{"compound": "amorphous InGaZnO_x (In/Ga/Zn molar ratio 2/1/1)", "system": "O atom (bonded to 1 In, 1 Ga and 2 Zn at 1.95 to 2.17 Å), sample 8, generated by quenching, no defect introduced", "method": "r2SCAN with semicore states", "remark": "such values missed their lab check; a learned potential made the glass", "¹⁷O quadrupolar coupling constant C_Q [MHz]": 3.15}
{"compound": "TeO2 with an amorphous structure", "system": "reaction Te-O + H2O → Te-OH + H-O of one molecule with one Te-O bond, scission of a representative 2.13 Å bond, with 4 O around the attacked tellurium and 2 Te subtending 132° at the leaving oxygen", "method": "r2SCAN+rVV10", "remark": "this method missed its lab check on reaction energies; a learned potential made the glass; other bonds change too", "E(product) − E(empty glass) − E(free molecule) [eV]": -0.09}
{"compound": "ordered Hf0.5Zr0.5O2", "space_group": "Pc", "system": "complex formed by W replacing Hf and La replacing Zr, polar orthorhombic phase, Hf and Zr in alternate (001) planes, charge -1, spin 1, about C1 symmetry, nucleus: O with 1 W at 2.10 Å, 2 Zr at 2.15 to 2.32 Å and 1 Hf at 2.21 Å, 2.1 Å from the atom with the most spin", "method": "HSE", "a_iso(¹⁷O) [MHz]": 1.20, "uniaxial hyperfine constant b of the oxygen-17 nucleus (A∥ = a + 2b) [MHz]": 1.87, "¹⁷O NQCC [MHz]": -1.64, "asymmetry parameter η": 0.87, "Voronoi spin population of the atom [electrons]": 0.058, "p contribution to the site's PAW-sphere spin magnetisation [electrons]": 0.012}
{"compound": "Al3Ru2", "space_group": "I4/mmm", "system": "Y replacing Ru", "method": "r²SCAN", "remark": "not checked against measurements", "heat of solution of yttrium (references: bulk Y and bulk Ru) [eV]": 2.85}
{"compound": "FeAl", "space_group": "Pm-3m", "system": "in tension along [111], other stresses relaxed", "method": "RPBE", "remark": "not checked against measurements; in r2SCAN an instability sets in before the peak", "engineering tensile strain at peak stress [%]": 25}
{"compound": "Ta_Ni in FM Ni(100) (site depth 5.2 Å)", "method": "rev-vdW-DF2", "h_Ta above the clean-surface top atomic plane [Å]": -5.14, "Ta off-centering distance [Å]": 0.06, "distance from the tantalum atom to its nearest nickel neighbor [Å]": 2.49, "net charge on tantalum (Bader partitioning) [e]": 1.22, "Δm_tot of the slab [μ_B]": -4.4, "largest shift in a host atom's position [Å]": 0.14}
{"compound": "(101) surface of α-cristobalite SiO2 with 4.9 Q³ silanols/nm²", "system": "band of the O-H stretch of OH bonded to Si (one mode per cell) at the reacting site after the step O-HfCl3* + H2 → O-HfHCl2* + HCl (earlier: HfCl4 binds at O-H and loses Cl as HCl), 1.6 nm² surface cell", "method": "GGA-PBEsol", "remark": "not checked against measurements; the product may have lower forms", "IR intensity per cell with the field normal to the surface [km/mol]": 170}
{"compound": "SiCl4* → SiCl3* + Cl* on F-precovered, Si-terminated Mo3Si(110) (14.8 F/nm²)", "system": "supercell area of 1.35 nm²", "method": "harmonic transition-state theory on rev-vdW-DF2", "remark": "this method missed its lab check on clean surfaces' barriers; the layer has a lower arrangement that the search missed; the barrier may be too high, as the path starts above the reactants' lowest state; the surface itself rearranges; the layer rearranges into a higher form than its reference, and a lower one may exist; may include a further rebuilding of the surface; no saddle was found on the path", "log10(reaction probability per collision from the gas) at 300 °C, site blocking by the layer ignored": -20.0}
{"compound": "bilayer of α-In2Se3-type Al2Se3 (fourfold side down) in AbBcA CbBaC stacking", "system": "sites labeled bottom to top, uppercase for anions and lowercase for cations", "method": "r2SCAN+rVV10", "remark": "not checked against measurements; rough, as the gap is nearly or fully closed", "ΔE vs. AbBcA BaAcB stacking [meV per unit cell]": 2.01, "electrostatic potential of the top vacuum region relative to the bottom one [mV]": -3815.5, "interlayer electron transfer (bottom to top) [×10¹² cm⁻²]": -1.63}
{"compound": "clean ZrN(100) surface after uptake of 4.8 I atoms/nm²", "system": "removal of one surface atom as ZrI4(g), 0.84 nm² supercell", "method": "r2SCAN+rVV10", "remark": "not checked against measurements; an upper bound", "removal energy at the easiest site found, with any ligands taken from the surface [eV]": 7.29}
{"compound": "amorphous indium zinc oxide with an atomic In:Zn ratio of 5:1", "system": "O atom (of a hydroxyl; neighbours Zn at 1.97 Å (which has 5 O), In at 2.18 Å (5 O); H at 0.974 Å; 0.97 Å from the defect) at interstitial H (charge -1; as a hydroxyl; nearest metals Zn at 2.5 Å, In at 2.6 Å, In at 2.6 Å, In at 2.7 Å and In at 3.1 Å)", "method": "LAK ΔSCF on r2SCAN geometries", "remark": "a learned potential made the glass; it may ionize in a larger cell; metals trap two of the electrons, and in HSE06 such forms are almost never as stable as charge +1; includes a lasting rearrangement of the glass; without the cell's charged background, about 0.2 eV higher per unit of positive charge", "O 1s BE shift vs. mean O BE of the defect-free film [eV]": 0.83}
{"compound": "amorphous InGaZnO_x (In/Ga/Zn molar ratio 3/1/1)", "system": "In atom (bonded to 6 O at 2.09 to 2.27 Å), sample 5, generated by quenching, no defect introduced", "method": "r2SCAN with semicore states", "remark": "such values missed their lab check, which had only other elements; a learned potential made the glass", "¹¹⁵In quadrupolar coupling constant C_Q [MHz]": -236}
{"compound": "amorphous InGaZnO_x (In/Ga/Zn molar ratio 2/3/1)", "system": "O atom (bonded to 2 Ga and 1 Zn; 3.13 Å from the defect) at interstitial H (charge -1; as a hydroxyl; nearest metals Ga at 2.4 Å, Zn at 2.6 Å, In at 2.8 Å, Ga at 3.0 Å and Ga at 3.1 Å)", "method": "r²SCAN", "remark": "not checked against measurements; a learned potential made the glass; metals trap two of the electrons, and in HSE06 such forms are almost never as stable as charge +1; includes a lasting rearrangement of the glass; without the cell's charged background, about 0.2 eV higher per unit of positive charge; with the core hole its sign may differ", "initial-state O 1s binding energy relative to the average for oxygen in the defect-free film [eV]": -0.37, "initial-state ΔBE(O 1s) vs. the same atom without the defect [eV]": -0.14}
{"compound": "Al2Pt", "space_group": "Fm-3m", "system": "vacancy-assisted Mo migration, on the Al sublattice, in a pair with one Al vacancy", "method": "PBEsol on r2SCAN geometries", "remark": "not checked against measurements; activation energies built on it missed their lab check", "Em (3D) [eV]": 1.55, "energy of the highest solute–vacancy exchange transition state above the lowest-energy solute–vacancy pair [eV]": 1.55}
{"compound": "near-interface Ga dangling bond (three N neighbours) with an extra F, Si3N4 on polar-face Al0.25Ga0.75N", "system": "site in Al0.25Ga0.75N, distance to interface 1 = 0.6 Å, Al0.25Ga0.75N(0001) metal face next to Si3N4", "method": "HISS", "remark": "one site in one model; the site was built around H, so may be tight; a lower structure may be missing; the passivant also bonds to other atoms; not checked against measurements", "fluorine binding energy (positive when bound, relative to the free atom) for a charge-conserving reaction at q = 0 [eV]": 6.32, "F binding energy relative to the gas-phase atom (positive when bound, EF midway between the VBM and CBM of Al0.25Ga0.75N) [eV]": 5.24}
{"compound": "(Ca, W):Hf0.5Zr0.5O2, antipolar orthorhombic Pbca, Ca/(all cations) = 3.12%, W/(all cations) = 3.12%", "system": "no applied stress, one SQS realization with cell contents Hf15Zr15CaWO64", "method": "r2SCAN+rVV10", "CN_eff(Ca)": 6.8, "mean bond distance of Ca to its bonded neighbours [Å]": 2.301, "CN_eff(Hf)": 6.8, "mean bond distance of Hf to its bonded neighbours [Å]": 2.134, "CN_eff(Zr)": 6.7, "mean bond distance of Zr to its bonded neighbours [Å]": 2.144}